Calculated properties

tetragonal ZnHgGeS4 (I-4)
functional: DFT (r2SCAN)
computed least direct gap: 1.80 eV

trigonal Rb2ScH2P2O6Cl (P-3m1)
functional: hybrid DFT (HSE06)
computed least direct gap: 6.28 eV

rhombohedral MoMn6O12 (R-3)
functional: DFT (r2SCAN)
net magnetic moment: 0.0 μB per atom

BaSrAuAs (F-43m)
functional: r2SCAN+rVV10
net magnetic moment: 0.0 μB per atom

InTh4S3 (Pm-3m)
functional: DFT (r2SCAN)
formation energy: -1.5 eV per atom

tetragonal Nb3TiO8 (P-4m2)
functional: DFT (r2SCAN)
width of the clear window above the lowest plasmon: 2.21 eV
width of the hyperbolic range of photon energy: 0.26 eV
chroma C*: 45
lightness L*: 47
redness a*: 36
yellowness b*: 27

cubic GaBeB (F-43m), temperature: 300, mass of: Be, mass: 2.0
functional: Boltzmann equation in PET-MAD, on a structure that the potential relaxed and DFT didn't, with Be's mass set to 2
mean lattice thermal conductivity at 300 K by the Boltzmann equation in a learned potential, with one element's mass changed: 38.78 W/(m K)
lattice thermal conductivity in its best direction at 300 K by the Boltzmann equation in a learned potential, with one element's mass changed: 38.78 W/(m K)
lattice thermal conductivity in its worst direction at 300 K by the Boltzmann equation in a learned potential, with one element's mass changed: 38.78 W/(m K)
ratio of the best direction's lattice thermal conductivity to the worst's at 300 K by the Boltzmann equation in a learned potential, with one element's mass changed: 1.00
mean lattice thermal conductivity with one isotope of each element at 300 K by the Boltzmann equation in a learned potential, with one element's mass changed: 46.42 W/(m K)
mean width of the phonons, as a share of their frequency, at 300 K by the Boltzmann equation in a learned potential, with one element's mass changed: 1.54 %

orthorhombic Ta6YO12 (Imm2)
functional: DFT (r2SCAN)
volume: 12 Å³ per atom

orthorhombic Cs2Te3 (Cmc21), (131) face
functional: r2SCAN+rVV10
surface energy: 0.3 J/m²

tetragonal AlTiOs2 (P4/mmm), (201) face
functional: DFT (r2SCAN)
surface energy: 3.1 J/m²

cubic Ta3Bi2Te5 (I-43m), temperature: 600, bands: hse06, carriers: holes, doping: 19
functional: phonons at Γ and the response to a field (r2SCAN+rVV10)
static permittivity, as AMSET was given it: 24.8
polar phonon's effective energy: 16 meV

trigonal VRh11O18 (P3)
functional: r2SCAN+U, with HSE06's ε∞
highest vibration at Γ, with the longitudinal shift: 655 cm⁻¹

hexagonal BiTlSb (P-6m2)
functional: r2SCAN, intrinsic part, bands filled at 300 K
spin Hall conductivity in r2SCAN: 830 ħ/e S/cm
spin Hall conductivity in r2SCAN with the spin along its own flow: 271 ħ/e S/cm

HfTi3N4 (Pm-3m)
functional: Eliashberg theory (on r2SCAN's linear response, with PBEsol's spin-orbit correction)
Sommerfeld coefficient γ in r2SCAN, with any correction for spin-orbit coupling: 14.69 mJ/(mol K²)
superconducting temperature by anisotropic Eliashberg theory in r2SCAN, with any correction for spin-orbit coupling: 14.4 K
electron-phonon coupling λ: 0.87
superconducting temperature by isotropic Eliashberg theory: 13.9 K
spread of the superconducting gap over the Fermi surface in r2SCAN, with any correction for spin-orbit coupling: 34 %
London penetration depth without defects in r2SCAN, with any correction for spin-orbit coupling: 35 nm

trigonal Y9Ba2P8 (P-3m1)
functional: r2SCAN+rVV10
remark: the magnetic order is undecided
net magnetic moment: 0.0 μB per atom

cubic magnesium telluride (F-43m)
functional: DFT (r2SCAN)
electronic permittivity by r2SCAN: 4.97